First-principles data

YbNi2P2 (I4/mmm) was studied in r2SCAN meta-GGA, where its principal component of the electric field gradient at the nickel site equals 1.19 ×10²¹ V/m², its Ni quadrupolar asymmetry parameter ηQ equals 0.00, its magnitude of e²qQ/h at the Ni site equals 4.67 MHz, its Ni NQR frequency ν_NQR (highest line) equals 2.33 MHz, its principal component of the electric field gradient at the phosphorus site equals 5.97 ×10²¹ V/m² and its P quadrupolar asymmetry parameter ηQ equals 0.00.
Within r2SCAN meta-GGA, BiP3O9 (P21/c) is found to have a principal component of the electric field gradient at the bismuth site of -17.0 ×10²¹ V/m², a Bi quadrupolar asymmetry parameter ηQ of 0.71, a magnitude of e²qQ/h at the Bi site of 173 MHz and a Bi NQR frequency ν_NQR (highest line) of 27.6 MHz.
HfZrNi2Cu2Al2 (P-4m2) was studied in r2SCAN meta-GGA, where its principal component of the electric field gradient at the copper site equals 0.31 ×10²¹ V/m², its Cu quadrupolar asymmetry parameter ηQ equals 0.89, its magnitude of e²qQ/h at the Cu site equals 1.67 MHz and its Cu NQR frequency ν_NQR (highest line) equals 0.940 MHz.
Within r2SCAN meta-GGA, TcP3 (Pnma) is found to have a principal component of the electric field gradient at the technetium site of 17.1 ×10²¹ V/m², a Tc quadrupolar asymmetry parameter ηQ of 0.55, a magnitude of e²qQ/h at the Tc site of 53.4 MHz and a Tc NQR frequency ν_NQR (highest line) of 8.67 MHz.
GeSeS (Pmm2) was studied in r²SCAN+rVV10, where its principal component of the electric field gradient at the sulfur site equals -19.8 ×10²¹ V/m², its S quadrupolar asymmetry parameter ηQ equals 0.50, its magnitude of e²qQ/h at the S site equals 33.2 MHz and its S NQR frequency ν_NQR (highest line) equals 17.3 MHz.
Within r2SCAN meta-GGA, Y2Cu2Zn15 (R-3m) is found to have a principal component of the electric field gradient at the yttrium site of -0.85 ×10²¹ V/m², an Y quadrupolar asymmetry parameter ηQ of 0.00, a principal component of the electric field gradient at the copper site of -1.70 ×10²¹ V/m², a Cu quadrupolar asymmetry parameter ηQ of 0.00, a magnitude of e²qQ/h at the Cu site of 9.05 MHz and a Cu NQR frequency ν_NQR (highest line) of 4.53 MHz.
PdPt2Bi4 (C2/m) was studied in r²SCAN+rVV10, where its principal component of the electric field gradient at the palladium site equals -6.28 ×10²¹ V/m², its Pd quadrupolar asymmetry parameter ηQ equals 0.16, its magnitude of e²qQ/h at the Pd site equals 100 MHz and its Pd NQR frequency ν_NQR (highest line) equals 29.9 MHz.
AcHg2Al2 (P4/nmm) was studied in r2SCAN meta-GGA, where its principal component of the electric field gradient at the actinium site equals 10.9 ×10²¹ V/m² and its Ac quadrupolar asymmetry parameter ηQ equals 0.00.
La4SnBiN (Cmcm) was studied in r²SCAN+rVV10, where its principal component of the electric field gradient at the tin site equals -4.18 ×10²¹ V/m², its Sn quadrupolar asymmetry parameter ηQ equals 0.67, its principal component of the electric field gradient at the bismuth site equals 9.22 ×10²¹ V/m², its Bi quadrupolar asymmetry parameter ηQ equals 0.32, its magnitude of e²qQ/h at the Bi site equals 94.1 MHz and its Bi NQR frequency ν_NQR (highest line) equals 15.5 MHz.
CaMg4Ag2 (Cmmm) was studied in r2SCAN meta-GGA, where its principal component of the electric field gradient at the calcium site equals 0.98 ×10²¹ V/m², its Ca quadrupolar asymmetry parameter ηQ equals 0.23, its magnitude of e²qQ/h at the Ca site equals 0.968 MHz, its Ca NQR frequency ν_NQR (highest line) equals 0.206 MHz, its principal component of the electric field gradient at the silver site equals -5.25 ×10²¹ V/m² and its Ag quadrupolar asymmetry parameter ηQ equals 0.03.
Within r²SCAN+U, Tl3Cu2F7 (I4/mmm) is found to have a principal component of the electric field gradient at the copper site of 28.5 ×10²¹ V/m², a Cu quadrupolar asymmetry parameter ηQ of 0.00, a magnitude of e²qQ/h at the Cu site of 152 MHz and a Cu NQR frequency ν_NQR (highest line) of 75.8 MHz.
Ca2Os2Ge2C (C2/m) was studied in r2SCAN meta-GGA, where its principal component of the electric field gradient at the calcium site equals -0.69 ×10²¹ V/m², its Ca quadrupolar asymmetry parameter ηQ equals 0.59, its magnitude of e²qQ/h at the Ca site equals 0.681 MHz, its Ca NQR frequency ν_NQR (highest line) equals 0.141 MHz, its principal component of the electric field gradient at the germanium site equals 10.1 ×10²¹ V/m² and its Ge quadrupolar asymmetry parameter ηQ equals 0.61.